Simulation summary

With r²SCAN, we obtain for Pb2Zn2S3Te (P3m1) a hole conductivity effective mass (directional harmonic mean) of 0.362 m0.
Calculations on HgGa₄P₄Se (R3m) with GGA-PBEsol yield a hole conductivity effective mass (directional harmonic mean) of 0.237 m0.
Calculations on Rb2TeS2 (Cmc21) with TASK yield a hole conductivity effective mass (directional harmonic mean) of 2.062 m0.
Calculations on K₄AuI₂Cl (P2/m) with mTASK (remark: doubtful) yield a hole conductivity effective mass (directional harmonic mean) of 2.095 m0.
With GGA-PBEsol, we obtain for BaSrNF (R3m) (remark: doubtful) a hole conductivity effective mass (directional harmonic mean) of 4.884 m0.
Calculations on Ga2AlB2N5 (Cm) with MS-PBEl (remark: doubtful) yield a hole conductivity effective mass (directional harmonic mean) of 0.809 m0.
Calculations on BeZn3STe3 (R3m) with HLE17 yield a hole conductivity effective mass (directional harmonic mean) of 0.340 m0.
Calculations on GeSnS₃Se (Pm) with rVV10 (remark: doubtful: the gap is so narrow that the bands may be inverted) yield a hole conductivity effective mass (directional harmonic mean) of 0.601 m0.
With GGA-PBEsol, we obtain for Sn₂HfSiO₈ (Cmm2) a hole conductivity effective mass (directional harmonic mean) of 1.681 m0, a modulus of rigidity (Hill average) of 109.9 GPa, an aggregate Young's modulus Y (VRH) of 282.6 GPa, a ν_H of 0.285 and a polycrystalline P-wave velocity of 7.160 km/s.
With mBJ, we obtain for NaAg3HfS4 (P-43m) a hole conductivity effective mass (directional harmonic mean) of 0.989 m0.
With DFT-LDA, we obtain for Na₂ScAsS₄ (P2/m) a hole conductivity effective mass (directional harmonic mean) of 0.391 m0.
With WC, we obtain for RbNaLi₂Te₂ (P4mm) (remark: doubtful) a hole conductivity effective mass (directional harmonic mean) of 0.750 m0.
With GGA-PBEsol, we obtain for KAlSiO₄ (I4̄) a hole conductivity effective mass (directional harmonic mean) of 2.480 m0, a modulus of rigidity (Hill average) of 16.09 GPa, an aggregate Young's modulus Y (VRH) of 43.99 GPa, a C11 of 117.9 GPa and a C12 of 9.97 GPa.
With r²SCAN+SOC, we obtain for Cs₂ZnTiTe₄ (I4̄2m) (remark: doubtful) a hole conductivity effective mass (directional harmonic mean) of 1.440 m0.
Calculations on ordered Zn₀.₅Hg₀.₅S (Pmn2₁) with vdW-DF3-opt2 yield a hole conductivity effective mass (directional harmonic mean) of 0.424 m0, a Γ-point frequency of the computational cell's topmost phonon branch of 305.4 cm⁻¹ and an energy relative to the composition-weighted average of ZnS and HgS in their P42/mnm forms of 24.49 meV/atom.
With r²SCAN+D3(BJ), we obtain for Si₃GeS₄Se₄ (Imm2) (remark: doubtful) a hole conductivity effective mass (directional harmonic mean) of 1.120 m0.
Calculations on HgIn2PbBr4 (C2/m) with GGA-PBEsol yield a hole conductivity effective mass (directional harmonic mean) of 0.472 m0, a modulus of rigidity (Hill average) of 8.10 GPa, an aggregate Young's modulus Y (VRH) of 21.45 GPa, a ν_H of 0.325 and a polycrystalline P-wave velocity of 2.214 km/s.
With EV93, we obtain for HfThBr₈ (I4̄m2) a hole conductivity effective mass (directional harmonic mean) of 0.933 m0.
Calculations on PbMg₃SeTe₃ (P3m1) with GLLB-SC (remark: doubtful) yield a hole conductivity effective mass (directional harmonic mean) of 0.825 m0.
Calculations on Na₂MoO₂Se₂ (C2/c) with r²SCAN (remark: doubtful) yield a hole conductivity effective mass (directional harmonic mean) of 1.308 m0.
With r²SCAN, we obtain for NaLi₂LaSb₂ (P3̄m1) a hole conductivity effective mass (directional harmonic mean) of 0.332 m0.
With TASK, we obtain for NaZnIrH₆ (F4̄3m) a hole conductivity effective mass (directional harmonic mean) of 0.873 m0.
With mBEEF, we obtain for HgIn₂TeSe₃ (Cm) (remark: doubtful) a hole conductivity effective mass (directional harmonic mean) of 0.301 m0.
With LDA (VWN), we obtain for CsIBr₆ (R3̄m) a hole conductivity effective mass (directional harmonic mean) of 1.523 m0.
With rVV10, we obtain for AgH4MoNO4 (I-4) (remark: doubtful) a hole conductivity effective mass (directional harmonic mean) of 5.984 m0.
Calculations on Sr₂LiO₂Br (R3̄m) with r²SCAN (remark: doubtful) yield a hole conductivity effective mass (directional harmonic mean) of 3.631 m0.
With SCAN, we obtain for Sr₃PbO₄ (I4mm) a hole conductivity effective mass (directional harmonic mean) of 0.423 m0.
With GGA-PBEsol, we obtain for Mg4HfGe3O12 (P-1) (remark: doubtful) a hole conductivity effective mass (directional harmonic mean) of 1.729 m0.
With vdW-DF2, we obtain for AlInGa₂O₄F₄ (Amm2) (remark: doubtful) a hole conductivity effective mass (directional harmonic mean) of 3.423 m0.
Calculations on Ca₂HFCl₂ (P4̄m2) with optPBE-vdW yield a hole conductivity effective mass (directional harmonic mean) of 1.476 m0, a modulus of rigidity (Hill average) of 26.46 GPa, an aggregate Young's modulus Y (VRH) of 67.34 GPa, a C11 of 96.27 GPa and a C12 of 29.01 GPa.
Calculations on Ca₄Sn₂Se₅S (C2) with r²SCAN yield a hole conductivity effective mass (directional harmonic mean) of 0.269 m0, a Γ-point frequency of the computational cell's topmost phonon branch of 225.1 cm⁻¹ and an energy relative to the composition-weighted average of Ca₂SnS₃ and Ca₂SnSe₃ in their Immm forms of 3.912 meV/atom.
Calculations on Hf₂Sn₃S₁₀ (P3̄m1) with rVV10 yield a hole conductivity effective mass (directional harmonic mean) of 0.759 m0, a modulus of rigidity (Hill average) of 22.39 GPa, an aggregate Young's modulus Y (VRH) of 56.04 GPa, a C11 of 125.5 GPa and a C12 of 30.75 GPa.